{"formula": "Rb2CaMgBi2", "sg": "P-4m2", "xc": "PET-OMat-S+D3(BJ) (machine-learned potential)", "remark": "without LO-TO splitting", "ω_max(Γ) [1/cm]": 203}
{"formula": "CoAuAg4Sn6", "sg": "P-3m1", "xc": "MACE-MPA-0 (machine-learned potential)", "remark": "without LO-TO splitting", "ω_max(Γ) [1/cm]": 178}
{"formula": "LaLuCu2O4", "sg": "P-3m1", "xc": "GAM", "remark": "without LO-TO splitting", "ω_max(Γ) [1/cm]": 658}
{"formula": "TiRu3Al5", "sg": "Imm2", "xc": "SevenNet-l3i5 (machine-learned potential)", "remark": "without LO-TO splitting", "ω_max(Γ) [1/cm]": 348}
{"formula": "HfFeGa2", "sg": "Cmcm", "xc": "PBEsol", "remark": "without LO-TO splitting", "ω_max(Γ) [1/cm]": 265}
{"formula": "W3Ru4Ti", "sg": "I4/mmm", "xc": "PET-OMat-S (machine-learned potential)", "remark": "without LO-TO splitting", "ω_max(Γ) [1/cm]": 281}
{"formula": "Ca2Lu2O5", "sg": "P4/mmm", "xc": "MACE-MPA-0 (machine-learned potential)", "remark": "without LO-TO splitting", "ω_max(Γ) [1/cm]": 734}
{"formula": "TaWN2", "sg": "P-6m2", "case": "(0001) biaxial strain, ε = -3.6%", "xc": "PET-OMat-S (machine-learned potential)", "remark": "without LO-TO splitting", "ω_max(Γ) [1/cm]": 465}
{"formula": "In5AlP3Sb3", "sg": "P3m1", "xc": "SevenNet-0 (machine-learned potential)", "remark": "without LO-TO splitting", "ω_max(Γ) [1/cm]": 403}
{"formula": "BaLaRu2O6", "sg": "P4/mmm", "xc": "PET-OMat-S (machine-learned potential)", "remark": "without LO-TO splitting", "ω_max(Γ) [1/cm]": 612}
{"formula": "NbCu7", "sg": "Fm-3m", "xc": "PBEsol", "remark": "without LO-TO splitting", "ω_max(Γ) [1/cm]": 269}
{"formula": "Ta2NbMo5", "sg": "I4/mmm", "xc": "PET-MAD-S 1.6 (machine-learned potential)", "remark": "without LO-TO splitting", "ω_max(Γ) [1/cm]": 234}